Computed values

We ran DFT (r2SCAN) on Pd5PbSb in P4/mmm and found that its D(E) averaged from about 0.2 eV below to about 0.2 eV above EF is 0.445 states/eV per atom.

We ran MACE-MPA-0 (machine-learned potential) on TlAlPAs in Cm (remark: without LO-TO splitting) and found that its ω_max(Γ) is 380 cm⁻¹.